DFT results

r2SCAN with HSE06's shift gives amorphous Si49C37H14 at 2.248 g/cm³ (remark: a learned potential made the glass; this method failed a lab check: refractive index) a refractive index at 633 nm of 2.672.